Calculations on L12 ZrPt3 in Pm-3m with AM05 (remark: doubtful) yield a mean magnitude of the group velocity on the Fermi surface of 3.723 10⁵ m/s.